Computed values

Cs4PuF10 (I4/m, #87) | DFT-r2SCAN | volume 23.0 Å³/atom